| Formula | System | Method | Mean distance from B to 3 Si neighbours (for the defect's B, 64-site cell, one k-point) [Å] | Net spin moment [μB] |
|---|---|---|---|---|
| diamond cubic Si | defect pair of substitutional boron and substitutional bismuth, C3v-symmetric defect, net charge 0 | r²SCAN | 2.067 | 0 |